Computed values

TiCeGe (001) [I4/mmm] was studied in r²SCAN, where its surface energy σ equals 0.80 J/m2.